First-principles data

We ran r2SCAN on defect complex of Ge_Ga and H near the interface of amorphous HfO$_2$ on amorphous InGaZnO$_4$ (within non-crystalline InGaZnO$_4$, 2.9 Å from interface no. 1) (remark: one site in one model; not checked against measurements) and found that its reaction energy for defect passivation using H$_2$ molecules as source or sink of atoms, Fermi level at the middle of the amorphous InGaZnO$_4$ band gap (exothermic negative) is -1.34 eV.
We ran detailed balance with unit sticking on rev-vdW-DF2 on CH$_3$CH$_2$NCH$_2$/Ni$_2$Al$_3$(10$\bar{1}$1) (Al-terminated) (remark: this method missed its lab check on binding energies) and found that its log10 of the thermal desorption rate constant k$_{des}$ in s⁻¹ at 200 °C is -8.6, its log10 of the thermal desorption rate constant k$_{des}$ in s⁻¹ at 300 °C is -4.0 and its log10 of the thermal desorption rate constant k$_{des}$ in s⁻¹ at 400 °C is -0.8.
When wurtzite GaN with 25% Be and 25% Ge on the cation sublattice (stress-free, Ga$_{24}$Be$_{12}$Ge$_{12}$N$_{48}$ SQS supercell, one configuration) is calculated with r2SCAN (remark: not checked against measurements), the stiffened longitudinal acoustic velocity along c is 8.57 km/s.
We ran r2SCAN+rVV10 on a Cl atom (bonded to Si; accepting 2 H bonds from O; one of 2 alike) of intact adsorbed SiCl4 on AlN(0001) with OH (θ = 3/4) and H$_2$O (θ = 1/4) coadsorbed on separate top-layer Al atoms (1.00 nm⁻² coverage) (remark: the slab has an unscreened polarization field; the surface is metastable, as it has a lower form; partly dissociated, with a bond stretched by over 18%; a bond of the surface opens) and found that its r(Cl-Si) is 2.39 Å, its shortest H···acceptor distance among hydrogen bonds accepted from O is 1.89 Å and its perpendicular height above the outermost heavy atom of the adsorbate-free substrate is 2.1 Å.
When a surface In atom (bonded to 3 As, and to S of the adsorbate; 0.2 Å below the adsorbate-free surface's top heavy atom) beside the adsorbed product of the step H2S → SH* + H* (H2S dissociates at a bond to H) on bare InAs(110) (coverage 0.64 per nm²) is calculated with PBEsol ΔSCF on r2SCAN+rVV10 geometries (remark: its lab check passed, but had no case like this; its calibration, in a metal, may not carry over; the product may have lower forms), the E$_B$(In 3d5/2) (adsorbate-free surface E$_{vac}$ = 0, calibrated to one experimental line) is 448.89 eV.
When a Cl atom (bonded to Ta, and to Ti of the surface; one of 2 alike) of intact adsorbed TaCl5 on pristine (101) facet of anatase TiO$_2$ (0.86 nm⁻² coverage) is calculated with PBEsol ΔSCF on r2SCAN+rVV10 geometries (remark: not checked against measurements), the Cl 2p3/2 core-level shift vs. the mean of the 5 Cl atoms bonded to Ta in gas-phase TaCl$_5$ is -2.01 eV.
We ran HSE06 on a Sc$_{Sn}$ center in tetragonal rutile SnO$_2$ (charge 0, spin 1/2, about Cs symmetry, nucleus: O with 2 Sn at 2.03 to 2.05 Å and 1 Sc at 2.09 Å, 2.95 Å from the atom with the most spin, mean of 2 alike) and found that its isotropic ¹⁷O hyperfine constant A$_{iso}$ is -3.83 MHz, its ¹⁷O dipolar hyperfine coupling T (A∥ = a$_{iso}$ + 2T) is -4.23 MHz, its ¹⁷O quadrupole coupling constant is 5.01 MHz, its asymmetry parameter η is 0.70, its Voronoi spin population of the atom is 0.022 electrons and its spin-up minus spin-down s occupation in the atom's PAW sphere is 0.001 electrons.
When an O atom (bonded to 2 Ga and 1 Zn; 3.97 Å from the defect) at interstitial H (charge -1; as H on metal; nearest metals Ga at 1.5 Å, Ga at 2.6 Å, Ga at 2.8 Å, Ga at 3.1 Å and Zn at 3.1 Å) in a-Ga-Zn-O (cation ratio Ga:Zn = 2:1) is calculated with r2SCAN (remark: such values missed their lab check; a learned potential made the glass; usually not the lowest form at this charge; includes a lasting rearrangement of the glass), the ¹⁷O quadrupole coupling constant (C_Q) is 5.61 MHz and the electric field gradient asymmetry parameter is 0.37.
We ran PBEsol on r2SCAN geometries on interstitial Ti in amorphous W$_{39}$Si$_{23}$N$_{38}$ (optimized from starting points in the largest free-volume pockets, avg. over sites) (remark: the same calculation in r2SCAN missed its lab check; a learned potential made the glass; the glass settled further at some sites; single hops understate the barrier to diffusion) and found that its energy barrier of the most facile single hop is 1.85 eV.
We ran rev-vdW-DF2 on solid La(C2H12B2N)3(thf) (C2H12B2N has SMILES [BH3-][N+]([BH3-])(C)C) (molecular crystal, space group Pca21, 8 formula units per primitive cell, hypothetical packing copied from the Nd analogue, an ordered model of a disordered crystal) and found that its mean La–O bond distance is 2.547 Å, its mean La–B bond distance is 2.920 Å, its min. intermol. H-H dist. is 1.95 Å, its minimum intermolecular C–H distance is 2.70 Å and its minimum intermolecular B–H distance is 2.91 Å.
When the association complex formed by AlH(CH$_3$)$_2$ and TiCl$_4$ in the gas phase before they exchange ligands to yield AlH(CH$_3$)Cl and Ti(CH$_3$)Cl$_3$ (singlet spin state) is calculated with ωB97X-D3(BJ), the Al–C separation for the bond that undergoes scission in the reaction is 1.94 Å, the Mayer bond index of the Al-C bond that the reaction cleaves is 1.11, the Ti–Cl separation for the bond that undergoes scission in the reaction is 2.37 Å, the Mayer bond index of the Ti-Cl bond that the reaction cleaves is 0.71, the Al–Cl separation for the bond created by the reaction is 2.29 Å and the Mayer bond order of the Al–Cl bond formed in the reaction is 0.57.
We ran HSE06 on r2SCAN geometries on an O atom (bonded to 2 Ga and 1 Zn; 3.07 Å from the defect) at interstitial H (charge -1; as H on metal; nearest metals Zn at 1.6 Å, Ga at 1.8 Å, Zn at 2.4 Å, Ga at 3.0 Å and Zn at 3.1 Å) in a-Ga-Zn-O (cation ratio Ga:Zn = 1:1) (remark: such values missed their lab check; a learned potential made the glass; usually not the lowest form at this charge) and found that its ¹⁷O quadrupole coupling constant (C_Q) is 5.54 MHz.
When a free-standing 0.65 nm thick (11-20) film of MoP in P$\bar{6}$m2, No. 187 (4 atomic planes, ordered array of 5.6 F adatoms per nm² on the upper surface, at 300 K, current flow in the [0001] direction) is calculated with RPBE on rescaled r2SCAN geometries (remark: not checked against measurements; very sensitive to the Fermi level), the ballistic conductance per unit width G/W is 5.91 G₀/nm, the ballistic electrical conductance divided by cross-section area is 0.703 ×10¹⁵ S/m², the ratio of ballistic conductance per cross-sectional area to that of the bulk is 0.954, the conductivity relative to bulk at the same constant relaxation time is 0.600 and the G$_{bal}$/G$_{bal}$,clean along the same crystal direction is 1.09.
When an ordered monolayer of the alkyne C10H18 (Ge-H* + R-C≡CH → Ge-CH=CHR*, R = octyl) on Ge(111):H (1 H per topmost Ge) is calculated with optB88-vdW on rev-vdW-DF2 geometries (remark: not checked against measurements; a small difference, which magnifies errors), the grafting energy per additional molecule between grafting densities of 3.61 and 4.81 nm⁻² (negative = favourable) is -3.1 eV.
We ran r2SCAN+rVV10//rev-vdW-DF2 on the reaction Al(Me-amd)(CH3)* → Al(Me-amd)* + CH3* on Al/Cu-terminated η2-CuAl(001) (axes b < c < a) (Me-amd: N,N'-dimethylacetamidinate) (remark: the same calculation in rev-vdW-DF2 missed its lab check) and found that its transition-state energy relative to the adsorbed reactant is 1.80 eV.
When the V$_{Si}$–S$_{O}$ complex in alpha-quartz SiO$_2$ (lowest formation energy configuration for each q) is calculated with r2SCAN (remark: not checked against measurements), the E(0/+2) - E$_{VBM}$ is 2.95 eV.
We ran TASK on r2SCAN geometries on wurtzite CdS, space group P6₃mc (No. 186), doped with Al at 2.78% of the Cd sites (5.5×10^20 cm^-3) (ordered neutral dopants, r2SCAN+rVV10 lattice parameters of the pristine host, spin-orbit coupling neglected) (remark: the same calculation in HSE06 missed its lab check) and found that its BM shift (undoped host, RBA, same electron density n) is 0.967 eV, its rigid-band conductivity effective mass of the pure host at the same free-electron density is 0.396 m₀ and its ħω_p (unscreened, undoped host in the RBA, equal electron density) is 1.39 eV.
We ran PBEsol on HSE06 geometries on the F$_{i}$–Ti$_{Hf}$ complex in monoclinic HfO$_2$ in P2$_1$/c, No. 14 (charge -2, spin 1/2, about C1 symmetry, nucleus: Ti with 7 O at 1.97 to 2.39 Å, part of the defect and with the most spin) and found that its Voronoi spin population of the atom is 0.819 electrons.
When C on O's site next to Si on Zr's site in monoclinic ZrO2 in P21/c (in its lowest form at each charge) is calculated with DD-r2SCAN (remark: not checked against measurements), the relaxation volume of the defect with charge +2, electron chemical potential at the VBM is -3.2 Å³, the defect relaxation volume in charge state +2 at E$_F$ = E$_{CBM}$ is -2.6 Å³, the dE_f/dε_∥ ((001) biaxial strain, tension positive, charge state +2, E$_F$ = E$_{VBM}$) is -27 meV/% and the slope of defect formation energy vs. tensile strain, uniaxial stress along [100], charge +2, Fermi level at the valence band edge is -38 meV/%.
We ran transition-state theory on r2SCAN+rVV10 on one N2 molecule in amorphous GeSe2 (remark: not checked against measurements; a learned potential made the glass; uncertain by an order of magnitude or more; a real film may be far more permeable; in some cells the top is approximate, as no saddle converged) and found that its median log10 gas permeability over 5 cells (mol·m⁻¹·s⁻¹·Pa⁻¹, dilute limit, 25 °C) is -26.0, its median log10 gas permeability over 5 cells (mol·m⁻¹·s⁻¹·Pa⁻¹, dilute limit, 200 °C) is -21.8 and its median log10 gas permeability over 5 cells (mol·m⁻¹·s⁻¹·Pa⁻¹, dilute limit, 400 °C) is -19.6.
We ran dielectric-dependent r2SCAN hybrid on r2SCAN geometries on interstitial Ti at the 90° Shockley partial in Si in Fd$\bar{3}$m, No. 227 (Burgers vector 1/6⟨112⟩, line along ⟨110⟩, glide plane (111), core structure: glide set, with the single-period reconstruction, one defect per 15.4 Å of line) (remark: the same calculation in r2SCAN missed its lab check; the clean core has a lower form, which was corrected for) and found that its dislocation binding energy of the defect with charge +1, positive if attractive is 0.36 eV.
When an O atom (bonded to 2 In and 1 Ga; 3.97 Å from the defect) at interstitial H (charge -1; as H on metal; nearest metals Ga at 1.6 Å, Ga at 2.9 Å, In at 2.9 Å, In at 3.0 Å and Ga at 3.2 Å) in a-In-Ga-O (cation ratio In:Ga = 3:1) is calculated with HSE06 on r2SCAN geometries (remark: such values missed their lab check; a learned potential made the glass; usually not the lowest form at this charge), the ¹⁷O quadrupole coupling constant (C_Q) is 5.53 MHz.
We ran transition-state theory on r2SCAN+rVV10 on the reaction N-SiH2(NMe2)* + NH3 → N-SiH2(NH2)* + HNMe2 (co-reactant's ligand exchange; following N-H* + SiH2(NMe2)2 → N-SiH2(NMe2)* + HNMe2; the grafted Si is bonded to one NH of the surface) on (0001) surface of β-Si$_3$N$_4$ covered with NH$_2$ (6.0 nm⁻²) and NH (6.0 nm⁻²) (cell area 1.50 nm²) (remark: this method missed its lab check on barriers) and found that its log10(k/s⁻¹) from the adsorbed state at 300 °C is -1.8 and its log10(k/s⁻¹) from the adsorbed state at 400 °C is -0.1.
When gaseous GaMe(OEt) (name: ethoxo(methyl)gallium) is calculated with G0W0@ωB97X-D3(BJ)//ωB97X-D3(BJ) (remark: not checked against measurements), the binding energy of occupied level 1, counted from the highest, with levels of like energy grouped is 7.7 eV, the binding energy of occupied level 2, counted from the highest, with levels of like energy grouped is 10.1 eV, the binding energy of occupied level 3, counted from the highest, with levels of like energy grouped is 10.7 eV, the binding energy of occupied level 4, counted from the highest, with levels of like energy grouped is 11.5 eV, the binding energy of occupied level 5, counted from the highest, with levels of like energy grouped is 12.2 eV and the binding energy of occupied level 6, counted from the highest, with levels of like energy grouped is 13.1 eV.